Computed values

substitutional Cl on the Al site at the Σ3 (111)[1-10] symmetric tilt grain boundary of CsCl-type RuAl (most compressed Al substitutional site, solute coverage 1/0.62 nm⁻²) was studied in DFT (r2SCAN) (remark: not checked against measurements), where its solute segregation energy, referenced to a substitutional site in bulk RuAl (negative values favour segregation) equals -1.01 eV.